First-principles data

## Pd8In2Se (space group P4/mmm), r2SCAN structure
r²SCAN+SOC + Boltzmann transport with a constant mean free path results
remark: the same calculation in r2SCAN missed its lab check
apparent carrier concentration from the magnitude of the mean Hall coefficient at 295 K: 1.21 ×10²² cm⁻³
Hall mobility per nm of mean free path at 295 K: 1.77 cm² V⁻¹ s⁻¹

## clean Mo(110), C atom (in C5H5; bonded to H and 2 C, and to Mo of the surface) of the adsorbed product of the step RuCp2 → Ru(C5H5)* + C5H5*, coverage 0.89 per nm²
r²SCAN+rVV10 results
remark: the product may have lower forms
internuclear distance of the carbon-hydrogen bond: 1.08 Å
bonded C–C distance: 1.44 Å
C–Mo bond length to the surface: 2.25 Å
height above the topmost non-hydrogen atom of the adsorbate-free surface: 2.3 Å

## Pca2₁ HfO2 with 12.5% La on cation sites and 6.25% F on anion sites, stress-free, one quasi-random Hf28La4O60F4 cell, lowest unconstrained path found for polarization reversal in 32 formula units
r²SCAN+rVV10 results
remark: not checked against measurements
energy barrier to polarisation reversal, ΔEb: 55.6 meV per formula unit

## beta-silicon nitride (space group P6_3/m, no. 176), arsenic-for-nitrogen substitution, on the N site with 3 Si neighbours at a mean 1.74 Å, net spin 0 μB at charge 0 and 1 μB at charge -1
DD-r²SCAN + one-dimensional multiphonon theory with HSE06 coupling results
remark: one charge is never the lowest (negative U); from an extrapolated curve; such values missed their lab check badly, and real capture can be far faster
electron-capture cross section of the 0 charge state at 300 K, direct multiphonon process: 7.3e-15 cm²

## amorphous InGaZnO4, O atom (neighbours Ga at 1.93 Å (which has 4 O), Ga at 1.99 Å (5 O), Zn at 2.11 Å (5 O), In at 2.17 Å (3 O); 3.02 Å from the defect) at an O vacancy holding one H (charge 0; as H on metal; the missing O was bonded to 1 In and 3 Zn; nearest metals In at 1.6 Å, Zn at 2.2 Å, Zn at 2.3 Å, Zn at 3.0 Å and In at 3.2 Å)
r²SCAN results
remark: not checked against measurements; a learned potential made the glass; it may ionize in a larger cell; this form is never the stable one in HSE06
isotropic hyperfine interaction constant of the ¹⁷O nucleus: -44.0 MHz
principal value of A(¹⁷O) with the smallest magnitude: -36.2 MHz
intermediate-magnitude principal value of the ¹⁷O hyperfine tensor: -36.3 MHz
largest-magnitude principal value of the ¹⁷O hyperfine tensor: -59.5 MHz

## theta-Al2O3 (space group C2/m), vacancy of Al next to a vacancy of O, charge 0, spin 1/2, on the Al site with 4 O at a mean 1.77 Å and the O site with 3 Al at a mean 1.83 Å, about Cs symmetry, nucleus: Al with 4 O at 1.75 to 1.81 Å, 3.13 Å from the atom with the most spin, mean of 2 alike
PBEsol on HSE06 geometries results
²⁷Al nuclear quadrupole coupling constant (NQCC): 5.68 MHz
local spin population from Voronoi analysis: -0.001 electrons

## amorphous In-Ga-Zn oxide (In:Ga:Zn = 5:1:6), Zn atom (bonded to 4 O; 3.89 Å from the defect) at an O vacancy (charge 0; the missing O was bonded to 4 In; nearest metals In at 1.5 Å, In at 2.1 Å, In at 2.2 Å, In at 2.6 Å and Zn at 3.7 Å)
HSE06 on r²SCAN geometries results
remark: such values missed their lab check; a learned potential made the glass
⁶⁷Zn NMR quadrupolar coupling parameter C_Q: 13.4 MHz

## wurtzite GaN (space group P63mc), Si on Ga's site next to interstitial F, charge 0
r²SCAN results
Bader charge of one N atom 1.8 Å from the defect center: -1.78 e
N Bader charge (mean of 2 atoms, 1.9 Å from defect centre): -1.82 e
Ga Bader charge (mean of 2 atoms, 2.5 Å from defect centre): 1.68 e
Ga Bader charge (mean of 2 atoms, 2.7 Å from defect centre): 1.61 e
Bader charge of one N atom 2.7 Å from the defect center: -1.81 e
N Bader charge (mean of 3 atoms, 3.0 Å from defect centre): -1.59 e